Simulation summary

ordered Al0.5In0.5N [P3m1, #156] by r²SCAN → incompressibility 169 GPa
TaWMo4CuIr [Pmm2, #25] by MACE-MPA-0 (machine-learned potential) → incompressibility 270 GPa
CrVO4-type GaPO4 [Cmcm, #63], in the AlPO4 lattice by r²SCAN → incompressibility 173 GPa
L10 VPt by MACE-MPA-0 (machine-learned potential) → incompressibility 240 GPa